DD-PBE0 on HSE06 geometries gives Al on Ga's site next to a vacancy of Ga in wurtzite GaN [P63mc] (charge 0, spin 3/2, about Cs symmetry, nucleus: Ga with 4 N at 1.93 to 1.95 Å, 1.93 Å from the atom with the most spin, mean of 2 alike) a nuclear quadrupole coupling constant (NQCC) of gallium-69 of -6.99 MHz and an integrated spin magnetization in the atom's Voronoi volume of -0.002 electrons. PBEsol on HSE06 geometries predicts that C on O's site next to C on O's site in beta-Ga2O3 [C2/m] (charge -1, spin 1/2, on the O site with 3 Ga at a mean 1.87 Å and the O site with 3 Ga at a mean 1.87 Å, about C2h symmetry, nucleus: Ga with 5 O at 1.96 to 2.25 Å and 1 C at 1.99 Å, 1.99 Å from the atom with the most spin, mean of 2 alike) has a nuclear quadrupole coupling constant (NQCC) of gallium-69 of -46.1 MHz and an integrated spin magnetization in the atom's Voronoi volume of 0.002 electrons. DD-PBE0 on HSE06 geometries predicts that the Al-vacancy pair (Al_Zn–V_Zn) in IGZO [P2/m] (Ga and Zn ordered in rows, charge 0, spin 1/2, about C1 symmetry, nucleus: Ga with 5 O at 1.87 to 2.17 Å, 1.9 Å from the atom with the most spin) (remark: this charge is never the stable one) has a nuclear quadrupole coupling constant (NQCC) of gallium-69 of -11.6 MHz and an integrated spin magnetization in the atom's Voronoi volume of -0.009 electrons.